Formula, System, Theory, Remark, Result
(111) surface of silicon with one H atop every top-layer Si atom, "etch step (*Si)SiI3 + I(g) → *Si• + SiI4(g) (I• breaking the last Si-Si back bond), periodic surface cell, 1.15 nm² in area", HSE06-D3(BJ)//r²SCAN+rVV10, not checked against measurements; without the halogen atom's spin-orbit coupling, "pre-reaction adsorption energy, negative for a bound state -0.70 eV; net reaction energy including product desorption, relative to the separated reactants 0.13 eV"
"slab of Si0.5Ge0.5(100) with OH and H bonded to the Si and Ge atoms of each dimer, respectively, on alternating sides of the row", "etch step (*Ge)(*GeH)(*Si)Si(OH) + HCl(g) → (*Ge)(*GeH)SiCl(OH) + *SiH (HCl breaking the Si-Si back bond), 1.22 nm² surface cell, reaction at Si breaking its 2.36 Å bond, initial-state bond distances 1.66 Å (O), 2.36 Å (Si), 2.40 Å (Ge) and 2.47 Å (Ge)", HSE06-D3(BJ)//r²SCAN+rVV10 with a ωB97M-V cluster correction, not checked against measurements; one random arrangement of the alloy, pre-reaction adsorption energy (negative = favorable) -0.47 eV; reaction energy from separated reactants to product -0.67 eV
α-cristobalite SiO2(101) at a surface fluorine density of 4.9 nm⁻², "ligand transfer F* + HCl → Cl* + HF, which hands Cl to a top Si atom (originally bonded to 3 O and 1 F), periodic surface cell, 1.63 nm² in area", RPBE//r²SCAN+rVV10, not checked against measurements, "pre-reaction adsorption energy, negative for a bound state 0.07 eV; net reaction energy including product desorption, relative to the separated reactants 0.52 eV; energy of reaction from the isolated reactants to the adsorbed products, without desorption 0.56 eV; desorption energy of the volatile product -0.04 eV"
Si(001)-2×1 with H background coverage around the reaction site and one C atom just beneath that site, "reaction SiHCl3(g) → SiHCl2* + Cl* (dissociative adsorption) at the two atoms of one dimer (bare Si and bare Si), slab model with a 2.36 nm² lateral cell", HSE06-D3(BJ)//r²SCAN+rVV10, not checked against measurements, "adsorption energy prior to reaction, negative for binding -0.59 eV; reaction energy relative to the separated reactants -2.86 eV"
"β-Si3N4 (0001) surface with NH2 and NH densities of 6.0 and 6.0 nm⁻², respectively", "reaction N-HfCl(NH2)2* + NH3 → N-Hf(NH2)3* + HCl (co-reactant's ligand exchange; following N-H* + HfCl4 → N-HfCl3* + HCl and then N-HfCl3* + NH3 → N-HfCl2(NH2)* + HCl and then N-HfCl2(NH2)* + NH3 → N-HfCl(NH2)2* + HCl; the grafted Hf is bonded to one N and three NH2 of the surface), slab model with a 1.50 nm² lateral cell", ωB97M-V//r²SCAN+rVV10, not checked against measurements, "adsorption energy prior to reaction, negative for binding -0.47 eV; overall reaction energy, from separated reactants to separated products 1.61 eV; energy of reaction from isolated reactants to adsorbed products, before any product desorbs -0.15 eV; desorption energy of the gas-phase product 1.76 eV"
monoclinic HfO2(-111) with hydroxyl coverages of 2.3 OH/nm² (terminal) and 2.3 OH/nm² (bridging), "reaction O-H* + Hf(OiPr)4 → O-Hf(OiPr)3* + iPrOH (first ligand exchange), slab model with a 1.31 nm² lateral cell", RPBE//r²SCAN+rVV10, not checked against measurements, "adsorption energy prior to reaction, negative for binding -0.19 eV; overall reaction energy, from separated reactants to separated products -0.63 eV; energy of reaction from isolated reactants to adsorbed products, before any product desorbs 0.35 eV; desorption energy of the gas-phase product -0.99 eV"